First-principles data

formula, space group, functional, result
MgRh3In3, "R-3m, No. 166", DFT (r2SCAN), magnetization M 0.07 Bohr magnetons per atom
V6GaAs, "Pm-3, No. 200", r2SCAN+SOC, V orbital moment for magnetization along the a axis -0.003 μ_B
Ag2Au6Ge, "Cmmm, No. 65", DFT (r2SCAN), computed band gap with SOC 0.00 eV
Ba2B12H12, "Fm-3, No. 202", DFT (r2SCAN), Re ε_r at 633 nm wavelength 1.5; imaginary part of the dielectric constant at a wavelength of 633 nm 1.2
Na6PtGe2, "R-3m, No. 166", DFT (r2SCAN), "plasma frequency 2.29 eV; √⟨v_F²⟩ 5.00 ×10⁵ m/s; product of electrical resistivity ρ and carrier mean free path λ 47.4 ×10⁻¹⁶ Ω m²; lowest free-carrier plasma energy 1.36 eV; ω_p,max 2.63 eV; ρ_0λ along the best axis 35.8 ×10⁻¹⁶ Ω m²"
SrRuPF, "P4/nmm, No. 129", DFT (r2SCAN), volume-specific absorption cross-section σ_abs/V of a small sphere in H₂O (400–700 nm) 15 μm²/μm³; volume-specific absorption cross-section σ_abs/V of a small sphere in H₂O (700–1350 nm) 3.4 μm²/μm³
FeRhF6, R-3, r2SCAN+U, energy above the convex hull 22 meV atom⁻¹; ρ_calc 4.68 g cm⁻³
Y3Pd8Au, "R3m, No. 160", DFT (r2SCAN), average interband ε₂ between 800 and 2500 nm 43
TlAgHgF6, "P42nm, No. 102", DFT (r2SCAN), per-atom electron population of the occupied Tl(6s) states 0.7; centroid of the occupied Tl 6s PDOS (E_F = 0) -6.90 eV; per-atom electron population of the occupied Tl(6p) states 0.5; centroid of the occupied Tl 6p PDOS (E_F = 0) -4.75 eV; per-atom electron population of the occupied Ag(4d) states 9.8; centroid of the occupied Ag 4d PDOS (E_F = 0) -0.82 eV
CuTi4N3, "P63/mmc, No. 194", DFT (r2SCAN), imaginary part of the interband dielectric function at 3 eV 8.1; imaginary part of the interband dielectric function at 5 eV 8.3
KFeZrS3, Cmcm, DFT (r2SCAN), avg. Bader vol. (K) 20.5 Å^3; avg. Bader vol. (Fe) 12.3 Å^3; avg. Bader vol. (Zr) 12.9 Å^3; avg. Bader vol. (S) 28.5 Å^3
KNa2BiCl6, "R3, No. 146", r2SCAN+SOC, valence-band spin splitting 19 meV; energy separation of the spin-split conduction bands 41 meV